DFT results

According to r2SCAN + T-matrix and Boltzmann transport, a lanthanum-on-aluminum substitution in aluminium nitride (uncharged defects, concentration 1×10^20 cm^-3) (remark: this method missed its lab check) has a mode-averaged phonon scattering rate at 2 THz due solely to defect-induced mass disorder of 3.0 ns⁻¹, a mode-averaged phonon scattering rate at 3 THz due solely to defect-induced mass disorder of 32 ns⁻¹, a mode-averaged phonon scattering rate at 4 THz due solely to defect-induced mass disorder of 320 ns⁻¹, a mode-averaged phonon scattering rate at 6 THz due solely to defect-induced mass disorder of 120 ns⁻¹, a mode-averaged phonon scattering rate at 8 THz due solely to defect-induced mass disorder of 58 ns⁻¹ and a mode-averaged phonon scattering rate at 12 THz due solely to defect-induced mass disorder of 72 ns⁻¹.

At the r2SCAN + T-matrix and Boltzmann transport level, a tungsten-on-aluminum substitution in alpha-aluminum(III) oxide (defect charge +3, concentration 1e20 cm⁻³, carrier-phonon scattering not included) (remark: this method missed its lab check on dopants that give free carriers) shows a mode-averaged phonon scattering rate at 2 THz due solely to defect-induced mass disorder of 4.2 ns⁻¹, a mode-averaged phonon scattering rate at 3 THz due solely to defect-induced mass disorder of 66 ns⁻¹, a mode-averaged phonon scattering rate at 4 THz due solely to defect-induced mass disorder of 570 ns⁻¹, a mode-averaged phonon scattering rate at 6 THz due solely to defect-induced mass disorder of 87 ns⁻¹, a mode-averaged phonon scattering rate at 8 THz due solely to defect-induced mass disorder of 70 ns⁻¹ and a mode-averaged phonon scattering rate at 12 THz due solely to defect-induced mass disorder of 43 ns⁻¹.

According to r2SCAN + T-matrix and Boltzmann transport, a carbon-on-oxygen substitution in monoclinic hafnium(IV) oxide (P21/c) (threefold-coordinated O site, -2 charge state, free-carrier scattering neglected, defect concentration 1×10²⁰ cm⁻³) (remark: this method missed its lab check on dopants that give free carriers; the host's anharmonic force constants fit less well than usual) has a mode-averaged phonon scattering rate at 1.5 THz due solely to defect-induced mass disorder of 0.00061 ns⁻¹, a mode-averaged phonon scattering rate at 2 THz due solely to defect-induced mass disorder of 0.0018 ns⁻¹, a mode-averaged phonon scattering rate at 3 THz due solely to defect-induced mass disorder of 0.0091 ns⁻¹, a mode-averaged phonon scattering rate at 4 THz due solely to defect-induced mass disorder of 0.058 ns⁻¹, a mode-averaged phonon scattering rate at 6 THz due solely to defect-induced mass disorder of 1.0 ns⁻¹ and a mode-averaged phonon scattering rate at 8 THz due solely to defect-induced mass disorder of 15 ns⁻¹.

According to r2SCAN + T-matrix and Boltzmann transport, an arsenic-on-silicon substitution in 4H-carborundum (4H, Si(k) site, q = +1, defect concentration 1×10²⁰ cm⁻³, free-carrier scattering neglected) (remark: this method missed its lab check on dopants that give free carriers) has a mode-averaged phonon scattering rate at 2 THz due solely to defect-induced mass disorder of 0.23 ns⁻¹, a mode-averaged phonon scattering rate at 3 THz due solely to defect-induced mass disorder of 1.4 ns⁻¹, a mode-averaged phonon scattering rate at 4 THz due solely to defect-induced mass disorder of 6.4 ns⁻¹, a mode-averaged phonon scattering rate at 6 THz due solely to defect-induced mass disorder of 120 ns⁻¹, a mode-averaged phonon scattering rate at 8 THz due solely to defect-induced mass disorder of 120 ns⁻¹ and a mode-averaged phonon scattering rate at 12 THz due solely to defect-induced mass disorder of 54 ns⁻¹.

At the r2SCAN + T-matrix and Boltzmann transport level, a nitrogen-on-arsenic substitution in c-boron monoarsenide (charge state -1, 1 unpaired electron, off-center N, free-carrier scattering neglected, defect concentration 1×10²⁰ cm⁻³) (remark: this method missed its lab check on dopants that give free carriers; leaves out scattering by the defect's spin or reorientation) shows a mode-averaged phonon scattering rate at 1.5 THz due solely to defect-induced mass disorder of 0.14 ns⁻¹, a mode-averaged phonon scattering rate at 2 THz due solely to defect-induced mass disorder of 0.42 ns⁻¹, a mode-averaged phonon scattering rate at 3 THz due solely to defect-induced mass disorder of 2.0 ns⁻¹, a mode-averaged phonon scattering rate at 4 THz due solely to defect-induced mass disorder of 6.7 ns⁻¹, a mode-averaged phonon scattering rate at 6 THz due solely to defect-induced mass disorder of 38 ns⁻¹ and a mode-averaged phonon scattering rate at 8 THz due solely to defect-induced mass disorder of 61 ns⁻¹.

According to HSE06 (partly with r2SCAN force constants) + T-matrix and Boltzmann transport, a sodium-on-zinc substitution in zinc monoxide (defect charge -1, concentration 1e20 cm⁻³, carrier-phonon scattering not included) (remark: the same calculation in r2SCAN missed its lab check on dopants that give free carriers; the longest shear waves are probably too slow) has a mode-averaged phonon scattering rate at 0.5 THz due solely to defect-induced mass disorder of 0.0045 ns⁻¹ and a mode-averaged phonon scattering rate at 1 THz due solely to defect-induced mass disorder of 0.064 ns⁻¹.

According to PBEsol (partly with r2SCAN force constants) + T-matrix and Boltzmann transport, a carbon-on-boron substitution in boron nitride (F-43m) (charge state q = 0, spin S = 1/2, defect density 1×10²⁰ cm⁻³) (remark: the same calculation in r2SCAN missed its lab check; leaves out scattering by the defect's spin or reorientation) has a mode-averaged phonon scattering rate at 3 THz due solely to defect-induced mass disorder of 0.00021 ns⁻¹, a mode-averaged phonon scattering rate at 4 THz due solely to defect-induced mass disorder of 0.00070 ns⁻¹, a mode-averaged phonon scattering rate at 6 THz due solely to defect-induced mass disorder of 0.0038 ns⁻¹, a mode-averaged phonon scattering rate at 8 THz due solely to defect-induced mass disorder of 0.014 ns⁻¹, a mode-averaged phonon scattering rate at 12 THz due solely to defect-induced mass disorder of 0.098 ns⁻¹ and a mode-averaged phonon scattering rate at 16 THz due solely to defect-induced mass disorder of 0.48 ns⁻¹.

According to r2SCAN + T-matrix and Boltzmann transport, a platinum-on-gallium substitution in gallium mononitride (neutral charge state, spin moment 3 μB, defect density 1×10²⁰ cm⁻³) (remark: this method missed its lab check; leaves out scattering by the defect's spin or reorientation) has a mode-averaged phonon scattering rate at 1 THz due solely to defect-induced mass disorder of 0.17 ns⁻¹, a mode-averaged phonon scattering rate at 1.5 THz due solely to defect-induced mass disorder of 1.1 ns⁻¹, a mode-averaged phonon scattering rate at 2 THz due solely to defect-induced mass disorder of 5.0 ns⁻¹, a mode-averaged phonon scattering rate at 3 THz due solely to defect-induced mass disorder of 100 ns⁻¹, a mode-averaged phonon scattering rate at 4 THz due solely to defect-induced mass disorder of 75 ns⁻¹ and a mode-averaged phonon scattering rate at 6 THz due solely to defect-induced mass disorder of 33 ns⁻¹.

According to PBEsol (partly with r2SCAN force constants) + T-matrix and Boltzmann transport, a magnesium-on-indium substitution in IGZO (R3m) (modeled as ordered, q = +1 defects at 1E20/cm³, no phonon scattering by electrons or holes) (remark: the same calculation in r2SCAN missed its lab check on dopants that give free carriers; the real, disordered material conducts heat much less well) has a mode-averaged phonon scattering rate at 0.5 THz due solely to defect-induced mass disorder of 0.010 ns⁻¹, a mode-averaged phonon scattering rate at 1 THz due solely to defect-induced mass disorder of 0.15 ns⁻¹, a mode-averaged phonon scattering rate at 1.5 THz due solely to defect-induced mass disorder of 0.76 ns⁻¹, a mode-averaged phonon scattering rate at 2 THz due solely to defect-induced mass disorder of 1.5 ns⁻¹, a mode-averaged phonon scattering rate at 3 THz due solely to defect-induced mass disorder of 11 ns⁻¹ and a mode-averaged phonon scattering rate at 4 THz due solely to defect-induced mass disorder of 26 ns⁻¹.

At the r2SCAN + T-matrix and Boltzmann transport level, an antimony-on-indium substitution in indium monophosphide (q = +1, 1 unpaired spin, defect density 1e20 cm⁻³, without phonon-carrier scattering) (remark: this method missed its lab check on dopants that give free carriers; leaves out scattering by the defect's spin or reorientation) shows a mode-averaged phonon scattering rate at 0.5 THz due solely to defect-induced mass disorder of 0.00019 ns⁻¹, a mode-averaged phonon scattering rate at 1 THz due solely to defect-induced mass disorder of 0.0046 ns⁻¹, a mode-averaged phonon scattering rate at 1.5 THz due solely to defect-induced mass disorder of 0.060 ns⁻¹, a mode-averaged phonon scattering rate at 2 THz due solely to defect-induced mass disorder of 0.44 ns⁻¹ and a mode-averaged phonon scattering rate at 3 THz due solely to defect-induced mass disorder of 0.40 ns⁻¹.

According to HSE06 (partly with r2SCAN force constants) + T-matrix and Boltzmann transport, Ni on In's site in bixbyite In2O3 (Ia-3) (S6-symmetric In site, charge +1, no free-carrier scattering, 1e20 defects/cm³) (remark: the same calculation in r2SCAN missed its lab check on dopants that give free carriers; the change in the bonds probably reaches beyond the atoms calculated) has a mode-averaged phonon scattering rate at 0.5 THz due solely to defect-induced mass disorder of 0.0035 ns⁻¹, a mode-averaged phonon scattering rate at 1 THz due solely to defect-induced mass disorder of 0.053 ns⁻¹, a mode-averaged phonon scattering rate at 1.5 THz due solely to defect-induced mass disorder of 0.27 ns⁻¹, a mode-averaged phonon scattering rate at 2 THz due solely to defect-induced mass disorder of 0.90 ns⁻¹, a mode-averaged phonon scattering rate at 3 THz due solely to defect-induced mass disorder of 9.0 ns⁻¹ and a mode-averaged phonon scattering rate at 4 THz due solely to defect-induced mass disorder of 22 ns⁻¹.

According to r2SCAN + T-matrix and Boltzmann transport, W on Sn's site in rutile SnO2 (P42/mnm) (charge +2, no free-carrier scattering, 1e20 defects/cm³) (remark: this method missed its lab check on dopants that give free carriers; the change in the bonds probably reaches beyond the atoms calculated) has a mode-averaged phonon scattering rate at 1.5 THz due solely to defect-induced mass disorder of 0.31 ns⁻¹, a mode-averaged phonon scattering rate at 2 THz due solely to defect-induced mass disorder of 1.4 ns⁻¹, a mode-averaged phonon scattering rate at 3 THz due solely to defect-induced mass disorder of 20 ns⁻¹, a mode-averaged phonon scattering rate at 4 THz due solely to defect-induced mass disorder of 18 ns⁻¹, a mode-averaged phonon scattering rate at 6 THz due solely to defect-induced mass disorder of 14 ns⁻¹ and a mode-averaged phonon scattering rate at 8 THz due solely to defect-induced mass disorder of 11 ns⁻¹.

At the HSE06 (partly with r2SCAN force constants) + T-matrix and Boltzmann transport level, B on Ga's site in beta-Ga2O3 (C2/m) (tetrahedral Ga site, neutral, B relaxed off the site, 1e20 defects/cm³) (remark: the same calculation in r2SCAN missed its lab check; the longest shear waves are probably too slow) shows a mode-averaged phonon scattering rate at 1 THz due solely to defect-induced mass disorder of 0.052 ns⁻¹.

According to r2SCAN + T-matrix and Boltzmann transport, sulfur at a substitutional site in cubic diamond (carbon) (uncharged defects, concentration 1×10^20 cm^-3) (remark: this method missed its lab check) has a mode-averaged phonon scattering rate at 4 THz due solely to defect-induced mass disorder of 0.13 ns⁻¹, a mode-averaged phonon scattering rate at 6 THz due solely to defect-induced mass disorder of 0.80 ns⁻¹, a mode-averaged phonon scattering rate at 8 THz due solely to defect-induced mass disorder of 3.3 ns⁻¹, a mode-averaged phonon scattering rate at 12 THz due solely to defect-induced mass disorder of 47 ns⁻¹, a mode-averaged phonon scattering rate at 16 THz due solely to defect-induced mass disorder of 130 ns⁻¹ and a mode-averaged phonon scattering rate at 24 THz due solely to defect-induced mass disorder of 64 ns⁻¹.

At the HSE06 (partly with r2SCAN force constants) + T-matrix and Boltzmann transport level, a phosphorus-on-nitrogen substitution in indium mononitride (uncharged defects, concentration 1×10^20 cm^-3) (remark: the same calculation in r2SCAN missed its lab check) shows a mode-averaged phonon scattering rate at 0.5 THz due solely to defect-induced mass disorder of 0.00039 ns⁻¹, a mode-averaged phonon scattering rate at 1 THz due solely to defect-induced mass disorder of 0.0061 ns⁻¹, a mode-averaged phonon scattering rate at 1.5 THz due solely to defect-induced mass disorder of 0.031 ns⁻¹, a mode-averaged phonon scattering rate at 2 THz due solely to defect-induced mass disorder of 0.10 ns⁻¹, a mode-averaged phonon scattering rate at 3 THz due solely to defect-induced mass disorder of 0.76 ns⁻¹ and a mode-averaged phonon scattering rate at 4 THz due solely to defect-induced mass disorder of 0.50 ns⁻¹.

At the PBEsol (partly with r2SCAN force constants) + T-matrix and Boltzmann transport level, B on Ga's site in zinc-blende GaAs (F-43m) (neutral, 1e20 defects/cm³) (remark: the same calculation in r2SCAN missed its lab check) shows a mode-averaged phonon scattering rate at 0.5 THz due solely to defect-induced mass disorder of 0.0094 ns⁻¹, a mode-averaged phonon scattering rate at 1 THz due solely to defect-induced mass disorder of 0.17 ns⁻¹, a mode-averaged phonon scattering rate at 1.5 THz due solely to defect-induced mass disorder of 1.2 ns⁻¹, a mode-averaged phonon scattering rate at 2 THz due solely to defect-induced mass disorder of 6.5 ns⁻¹, a mode-averaged phonon scattering rate at 3 THz due solely to defect-induced mass disorder of 37 ns⁻¹ and a mode-averaged phonon scattering rate at 4 THz due solely to defect-induced mass disorder of 8.5 ns⁻¹.

According to r2SCAN + T-matrix and Boltzmann transport, an arsenic-on-oxygen substitution in magnesium monoxide (charge state q = 0, spin S = 1/2, defect density 1×10²⁰ cm⁻³) (remark: this method missed its lab check; leaves out scattering by the defect's spin or reorientation) has a mode-averaged phonon scattering rate at 2 THz due solely to defect-induced mass disorder of 0.62 ns⁻¹, a mode-averaged phonon scattering rate at 3 THz due solely to defect-induced mass disorder of 4.3 ns⁻¹, a mode-averaged phonon scattering rate at 4 THz due solely to defect-induced mass disorder of 24 ns⁻¹, a mode-averaged phonon scattering rate at 6 THz due solely to defect-induced mass disorder of 180 ns⁻¹, a mode-averaged phonon scattering rate at 8 THz due solely to defect-induced mass disorder of 33 ns⁻¹ and a mode-averaged phonon scattering rate at 12 THz due solely to defect-induced mass disorder of 18 ns⁻¹.

At the HSE06 (partly with r2SCAN force constants) + T-matrix and Boltzmann transport level, a ruthenium-on-boron substitution in zinc blende boron monophosphide (F-43m) (defect charge +1, concentration 1e20 cm⁻³, carrier-phonon scattering not included) (remark: the same calculation in r2SCAN missed its lab check on dopants that give free carriers; from a small supercell, whose images affect the defect strongly) shows a mode-averaged phonon scattering rate at 1.5 THz due solely to defect-induced mass disorder of 0.33 ns⁻¹, a mode-averaged phonon scattering rate at 2 THz due solely to defect-induced mass disorder of 1.2 ns⁻¹, a mode-averaged phonon scattering rate at 3 THz due solely to defect-induced mass disorder of 11 ns⁻¹, a mode-averaged phonon scattering rate at 4 THz due solely to defect-induced mass disorder of 100 ns⁻¹, a mode-averaged phonon scattering rate at 6 THz due solely to defect-induced mass disorder of 170 ns⁻¹ and a mode-averaged phonon scattering rate at 8 THz due solely to defect-induced mass disorder of 80 ns⁻¹.

At the r2SCAN + T-matrix and Boltzmann transport level, P on Sb's site in zinc-blende GaSb (F-43m) (neutral, 1e20 defects/cm³) (remark: this method missed its lab check) shows a mode-averaged phonon scattering rate at 0.5 THz due solely to defect-induced mass disorder of 0.030 ns⁻¹, a mode-averaged phonon scattering rate at 1 THz due solely to defect-induced mass disorder of 0.53 ns⁻¹, a mode-averaged phonon scattering rate at 1.5 THz due solely to defect-induced mass disorder of 5.1 ns⁻¹, a mode-averaged phonon scattering rate at 2 THz due solely to defect-induced mass disorder of 24 ns⁻¹ and a mode-averaged phonon scattering rate at 3 THz due solely to defect-induced mass disorder of 13 ns⁻¹.

According to HSE06 (partly with r2SCAN force constants) + T-matrix and Boltzmann transport, Zn on In's site in zinc-blende InAs (F-43m) (charge -1, no free-carrier scattering, 1e20 defects/cm³) (remark: the same calculation in r2SCAN missed its lab check on dopants that give free carriers; the change in the bonds probably reaches beyond the atoms calculated) has a mode-averaged phonon scattering rate at 0.5 THz due solely to defect-induced mass disorder of 0.010 ns⁻¹, a mode-averaged phonon scattering rate at 1 THz due solely to defect-induced mass disorder of 0.23 ns⁻¹, a mode-averaged phonon scattering rate at 1.5 THz due solely to defect-induced mass disorder of 2.9 ns⁻¹ and a mode-averaged phonon scattering rate at 2 THz due solely to defect-induced mass disorder of 16 ns⁻¹.

According to PBEsol (partly with r2SCAN force constants) + T-matrix and Boltzmann transport, iridium at a substitutional site in elemental silicon (charge state q = 0, spin S = 1/2, defect density 1×10²⁰ cm⁻³) (remark: the same calculation in r2SCAN missed its lab check; leaves out scattering by the defect's spin or reorientation; rough, as its electronic state depends on the k-points) has a mode-averaged phonon scattering rate at 1 THz due solely to defect-induced mass disorder of 1.6 ns⁻¹, a mode-averaged phonon scattering rate at 1.5 THz due solely to defect-induced mass disorder of 18 ns⁻¹, a mode-averaged phonon scattering rate at 2 THz due solely to defect-induced mass disorder of 330 ns⁻¹, a mode-averaged phonon scattering rate at 3 THz due solely to defect-induced mass disorder of 77 ns⁻¹, a mode-averaged phonon scattering rate at 4 THz due solely to defect-induced mass disorder of 50 ns⁻¹ and a mode-averaged phonon scattering rate at 6 THz due solely to defect-induced mass disorder of 59 ns⁻¹.

According to HSE06 (partly with r2SCAN force constants) + T-matrix and Boltzmann transport, an yttrium-on-silicon substitution in β-trisilicon tetranitride (defect charge -1, concentration 1e20 cm⁻³, carrier-phonon scattering not included) (remark: the same calculation in r2SCAN missed its lab check on dopants that give free carriers; this method makes the pure crystal's conductivity far too high) has a mode-averaged phonon scattering rate at 2 THz due solely to defect-induced mass disorder of 0.72 ns⁻¹, a mode-averaged phonon scattering rate at 3 THz due solely to defect-induced mass disorder of 6.2 ns⁻¹, a mode-averaged phonon scattering rate at 4 THz due solely to defect-induced mass disorder of 21 ns⁻¹, a mode-averaged phonon scattering rate at 6 THz due solely to defect-induced mass disorder of 140 ns⁻¹, a mode-averaged phonon scattering rate at 8 THz due solely to defect-induced mass disorder of 87 ns⁻¹ and a mode-averaged phonon scattering rate at 12 THz due solely to defect-induced mass disorder of 59 ns⁻¹.